First-principles data

## wurtzite ZnO with Mg on 50% of the cation sites, (0001) film at -2% biaxial strain, one quasi-random Zn24Mg24O48 cell
r2SCAN+rVV10 results
remark: not checked against measurements
open-circuit LA velocity along c, v<sub>L</sub>^D: 7.59 km/s

## wurtzite-structure GaN with 16.7% of its cation sites occupied by B, (0001) film at +3% biaxial strain, one quasi-random Ga40B8N48 cell
r²SCAN results
remark: not checked against measurements
open-circuit LA velocity along c, v<sub>L</sub>^D: 8.34 km/s

## wurtzite-structure GaN with 41.7% of its cation sites occupied by Sc, (0001) film at 0% biaxial strain, one quasi-random Ga28Sc20N48 cell
DFT-LDA results
remark: not checked against measurements
open-circuit LA velocity along c, v<sub>L</sub>^D: 6.77 km/s

## wurtzite GaN with Y on 8.33% of the cation sites, (0001) film at +1% biaxial strain, one quasi-random Ga44Y4N48 cell
r2SCAN+rVV10 results
remark: not checked against measurements
open-circuit LA velocity along c, v<sub>L</sub>^D: 7.49 km/s

## wurtzite-type Al<sub>0.67</sub>Sc<sub>0.33</sub>N containing 4.17 at.% substitutional phosphorus on an anion basis, stress-free, one quasi-random Al32Sc16P2N46 cell
GGA-PBEsol results
open-circuit LA velocity along c, v<sub>L</sub>^D: 8.67 km/s

## Mg and Ti co-doped wurtzite AlN (4.17% and 4.17% of cation sites, respectively), stress-free, one quasi-random Al44Mg2Ti2N48 cell
HSE results
open-circuit LA velocity along c, v<sub>L</sub>^D: 10.71 km/s

## wurtzite Al0.67Sc0.33N with B on 16.7% of the cation sites, (0001) film at +1% biaxial strain, one quasi-random Al24Sc16B8N48 cell
GGA-PBEsol results
remark: not checked against measurements
open-circuit LA velocity along c, v<sub>L</sub>^D: 7.95 km/s

## Ca and Ti co-doped wurtzite Al<sub>0.67</sub>Sc<sub>0.33</sub>N (2.08% and 2.08% of cation sites, respectively), stress-free, one quasi-random Al30Sc16TiCaN48 cell
HSE results
open-circuit LA velocity along c, v<sub>L</sub>^D: 8.65 km/s